DFT results

## Ti-doped InGaZnO4 (R3m, 4% of Ga sites, 4.9×10²⁰ cm⁻³), crystal with separate Ga and Zn layers, neutral dopants in a periodic supercell, undoped r2SCAN lattice parameters, without SOC
TASK on r²SCAN geometries results
remark: the same calculation in HSE06 missed its lab check
rise of the absorption edge (undoped host with as many electrons in rigid bands): 0.721 eV
optical effective mass (undoped host with as many electrons in rigid bands): 0.369 m_e
unscreened plasma energy (undoped host with as many electrons in rigid bands): 1.35 eV

## Ge:As (Fd-3m, 3.12 at.% substitutional, N_As = 1.4×10²¹ cm⁻³), neutral dopants arranged periodically, fixed undoped r2SCAN cell, without spin-orbit interaction, Ec evaluated at L
r²SCAN results
remark: the same calculation in HSE06 missed its lab check
rise of the absorption edge (undoped host with as many electrons in rigid bands): 0.639 eV
optical effective mass (undoped host with as many electrons in rigid bands): 0.202 m_e
unscreened plasma energy (undoped host with as many electrons in rigid bands): 3.05 eV